| crystal | system | functional | remark | initial-state average ICOHP of the back bonds to In left unbroken, for surface P that gains 1 added Cl neighbours [eV] | final-state average ICOHP of the unbroken back bonds to In of surface P atoms having 1 added Cl neighbours [eV] |
|---|---|---|---|---|---|
| clean InP(110) surface after uptake of 2.7 Cl atoms/nm² | 1.47 nm² cell | r²SCAN+rVV10 | a rebuilt layer, which a real surface needn't reach; from a provisional projection | -5.07 | -3.86 |